Sc10FeRu (P-1, no. 2) | PBEsol | bulk modulus B 67 GPa
Zr3TaS8 (R-3m, no. 166), 2D form, 1 layer | HSE06+D3(BJ) | work function Φ 5.23 eV
SnPt3SSe7 (P3m1, no. 156), point defect Vac(Pt)× (site 1 of 3), 36-atom cell | HSE06+D3(BJ) | density of states N(E) averaged over approximately EF ± 0.4 eV 0.093 states/eV per atom
Cu3TaS3Te (R3m, no. 160), point defect O(i)×, 32-atom cell | r2SCAN+D3(BJ)-ATM | calculated largest energy gap near the Fermi level 1.633 eV | calculated occupied-unoccupied gap 1.633 eV